First-principles data

formula & symmetry & method & result \\
\hline
intermetallic Hf$_{4}$IrAg & #123 & DFT (r2SCAN) & bulk modulus 143 GPa \\
intermetallic Hf$_{2}$CuZn$_{3}$ & #69 & DFT (r2SCAN) & field gradient Vzz (Cu) 5.03 ×10²¹ V/m²; field gradient's asymmetry (Cu) 0.05; quadrupole coupling size (Cu) 26.8 MHz; highest NQR line (Cu) 13.4 MHz \\
magnesium zirconium carbide (MgZr$_{4}$C$_{3}$) & #166 & DFT (r2SCAN) & states at the Fermi level per eV per atom of its element (Zr 4d) 0.43; states at the Fermi level per eV per atom of its element (C 2p) 0.058 \\
magnesium vanadium oxide (Mg$_{8}$V$_{5}$O$_{16}$) & #1 & r2SCAN+U shifted to the HSE06 gap & computed onset above band gap 0.00 eV; onset of direct absorption at 10 per μm 2.22 eV; direct absorption at 589 nm 2.2 per μm; efficiency of an ideal solar cell 0.5 μm thick by direct absorption 20.6 % \\
NbI5 & P21/c & r2SCAN+rVV10 & mean Bader charge (Nb) 1.73 e; mean Bader charge (I) -0.35 e \\
intermetallic YScAgAl & #216 & DFT (r2SCAN) & bulk modulus 76 GPa \\
nickel titanium telluride (NiTiTe$_{2}$) & #64 & r2SCAN+rVV10 & states at the Fermi level 0.26 per eV per atom \\
AgRhNpO6 & P-31c & DFT (r2SCAN) & formation energy -1.62 eV per atom \\
scandium hafnium titanium phosphide (Sc$_{2}$HfTiP$_{4}$) & #10 & DFT (r2SCAN) & elastic constant (C11) 223 GPa; elastic constant (C12) 60.2 GPa; elastic constant (C13) 82.2 GPa; elastic constant (C22) 224 GPa; elastic constant (C23) 82.4 GPa; elastic constant (C33) 203 GPa \\
LiBiI4 & P2/m & r2SCAN+rVV10 & electron mass within layers 0.33 m_e; electron density of states mass 0.51 m_e; effective density of conduction states at 300 K 9.1e+18 per cm³; distance to the next conduction band 0.58 eV; hole mass 0.96 m_e; hole mass within layers 1.0 m_e \\
Cs3Li2GaMo4O16 & I-42d & DFT (r2SCAN) & electron mass (in the ab plane) 5.8 m_e; electron mass (along c) 2.4 m_e \\
Cs$_{2}$Cu$_{2}$Sb$_{2}$Se$_{5}$ & #2 & r2SCAN+rVV10 & bulk modulus 23 GPa \\
intermetallic NiCu$_{2}$Zn$_{3}$ & #164 & DFT (r2SCAN) & volume 12.1 Å³ per atom \\
intermetallic Ce$_{5}$NiPb$_{3}$ & #193 & DFT (r2SCAN) & site moments (Ni) -0.20 μB; site moments (Pb) -0.07 μB \\
sodium chromium selenide (NaCr$_{3}$Se$_{3}$) & #176 & DFT (r2SCAN) & quadrupole coupling size (Cr) 9.64 MHz; highest NQR line (Cr) 5.48 MHz; field gradient Vzz (Se) -6.11 ×10²¹ V/m²; field gradient's asymmetry (Se) 0.30 \\
barium strontium copper sulfide (BaSrCuS$_{3}$) & #63 & r2SCAN+rVV10 & quadrupole coupling size (Sr) 23.7 MHz; highest NQR line (Sr) 3.63 MHz; field gradient Vzz (Cu) 0.80 ×10²¹ V/m²; field gradient's asymmetry (Cu) 0.09; quadrupole coupling size (Cu) 4.25 MHz; highest NQR line (Cu) 2.13 MHz \\
intermetallic Y$_{2}$Pd$_{9}$Zn & #123 & DFT (r2SCAN) & volume 16.3 Å³ per atom \\
Ac4RhO7 & C2/m & hybrid DFT (HSE06) & computed band gap 0.97 eV \\
Sr6Pt2Ag & P-31m & DFT (r2SCAN) & reflectance (450 nm) 35 %; reflectance (550 nm) 66 %; reflectance (633 nm) 65 %; reflectance (650 nm) 64 % \\
cubic Laves phase Al$_{2}$Tb & - & DFT (r2SCAN) & volume 20.2 Å³ per atom \\
rubidium hafnium sulfide (Rb$_{4}$Hf$_{3}$S$_{14}$) & #15 & r2SCAN + SOC & valence spin splitting 0.00 meV; valence spin splitting coefficient α 0.00 eV Å; conduction spin splitting 0.00 meV; conduction spin splitting coefficient α 0.00 eV Å \\
Br$_{8}$CsH$_{2}$U & #2 & r2SCAN+rVV10 shifted to the HSE06 gap & refractive index at long wavelengths 1.88; electronic permittivity 3.53; refractive index at 589 nm 1.95; birefringence at long wavelengths 0.079; birefringence at 589 nm 0.085; Abbe number 15 \\
Sc2ZrRh3Ge3 & Amm2 & DFT (r2SCAN) & bulk modulus 164 GPa \\
intermetallic BaCu$_{2}$Ga & #194 & DFT (r2SCAN) & interband ε2 (3 eV) 3.9; interband ε2 (5 eV) 4.2 \\